Lu$_2$Ni$_4$InSi$_3$ [P-4m2] | SevenNet-l3i5 (machine-learned potential) | shear modulus (Hill average) 38.08 GPa | Young's modulus (Hill average) 104.5 GPa | elastic constant C11 178.1 GPa | elastic constant C12 107.8 GPa | elastic constant C13 118.0 GPa | elastic constant C33 174.2 GPa
Au$_9$Li [Pmmm] | PET-MAD-S 1.6 (machine-learned potential) | shear modulus (Hill average) 22.76 GPa | Young's modulus (Hill average) 63.81 GPa | Poisson's ratio (Hill average) 0.402 | longitudinal speed of sound in a polycrystal 2.858 km/s | transverse speed of sound in a polycrystal 1.157 km/s | elastic Debye temperature 150.6 K
K$_4$WO$_5$ [I4] | PBEsol | shear modulus (Hill average) 11.82 GPa | Young's modulus (Hill average) 31.15 GPa | elastic constant C11 35.46 GPa | elastic constant C12 24.94 GPa | elastic constant C13 23.45 GPa
Sn2H7N3O2 [P-1] | rVV10 | shear modulus (Hill average) 8.72 GPa | Young's modulus (Hill average) 22.34 GPa | Poisson's ratio (Hill average) 0.281
BaCaAsH [P6$_3$mc], on the lattice of BaCaPH | PBEsol | shear modulus (Hill average) 17.16 GPa | Young's modulus (Hill average) 45.16 GPa | elastic constant C11 72.83 GPa | elastic constant C12 34.01 GPa | elastic constant C13 33.61 GPa
In$_2$CS [P-4m2] | PET-OMat-S (machine-learned potential) | shear modulus (Hill average) 39.35 GPa | Young's modulus (Hill average) 100.2 GPa | elastic constant C11 145.7 GPa | elastic constant C12 21.40 GPa | elastic constant C13 51.59 GPa | elastic constant C33 120.1 GPa
HgClI [P2$_1$/m] | rev-vdW-DF2 | shear modulus (Hill average) 5.22 GPa | Young's modulus (Hill average) 13.49 GPa | Poisson's ratio (Hill average) 0.293
Y$_2$IrNi$_3$ [R-3m] | PET-OMat-S (machine-learned potential) | shear modulus (Hill average) 54.60 GPa | Young's modulus (Hill average) 144.0 GPa | elastic constant C11 206.2 GPa | elastic constant C12 97.62 GPa | elastic constant C13 91.01 GPa | elastic constant C33 222.4 GPa
Nb$_5$Cu$_2$ [I4/mmm] | MACE-MPA-0 (machine-learned potential) | shear modulus (Hill average) 43.51 GPa | Young's modulus (Hill average) 120.5 GPa | elastic constant C11 230.8 GPa | elastic constant C12 148.9 GPa | elastic constant C13 125.0 GPa | elastic constant C33 303.2 GPa
CsScTe$_2$ [Ama2] | PBEsol | shear modulus (Hill average) 3.26 GPa | Young's modulus (Hill average) 8.51 GPa | Poisson's ratio (Hill average) 0.303 | longitudinal speed of sound in a polycrystal 1.748 km/s | transverse speed of sound in a polycrystal 0.930 km/s
Bi$_3$O$_4$Cl [P4/mmm], on the lattice of Bi3O4Br | r2SCAN | shear modulus (Hill average) 25.82 GPa | Young's modulus (Hill average) 67.64 GPa | elastic constant C11 141.3 GPa | elastic constant C12 74.97 GPa | elastic constant C13 22.28 GPa
Re$_3$Fe$_3$Ga$_2$ [Pmmm] | MACE-MPA-0 (machine-learned potential) | shear modulus (Hill average) 61.29 GPa | Young's modulus (Hill average) 167.9 GPa | Poisson's ratio (Hill average) 0.370 | longitudinal speed of sound in a polycrystal 4.767 km/s | transverse speed of sound in a polycrystal 2.165 km/s | elastic Debye temperature 303.4 K
Ba2VO3 [C2/m] | PBEsol | shear modulus (Hill average) 54.33 GPa | Young's modulus (Hill average) 139.2 GPa | highest zone-centre vibration of the computed cell 402.2 cm⁻¹ | largest spin moment on one atom 2.072 μB | Poisson's ratio (Hill average) 0.281 | longitudinal speed of sound in a polycrystal 5.175 km/s
Cr$_3$Pd [Pm-3n] | PBEsol | shear modulus (Hill average) 68.46 GPa | Young's modulus (Hill average) 188.8 GPa | elastic constant C11 432.8 GPa | elastic constant C12 174.4 GPa | elastic constant C44 43.46 GPa | Poisson's ratio (Hill average) 0.379
Bi$_6$In$_2$N [Fm-3m] | MACE-MPA-0 (machine-learned potential) | shear modulus (Hill average) 4.50 GPa | Young's modulus (Hill average) 13.15 GPa | elastic constant C11 62.17 GPa | elastic constant C12 54.64 GPa | elastic constant C44 5.07 GPa | Poisson's ratio (Hill average) 0.462
Ba$_2$ZnSeO$_6$ [Fm-3m] | LDA | shear modulus (Hill average) 80.24 GPa | Young's modulus (Hill average) 202.1 GPa | elastic constant C11 213.4 GPa | elastic constant C12 103.5 GPa | elastic constant C44 103.4 GPa | Poisson's ratio (Hill average) 0.260